Computed values

compound  symmetry  system  method  remark  Cu diffusion activation energy Ea (defect-free crystal, universal MLIP MD) [eV]
Cu2Se  P-1  element: Cu, temperature: 600, vacancies: 0  PET-MAD, by classical dynamics  from a line fitted to a curved Arrhenius plot  0.30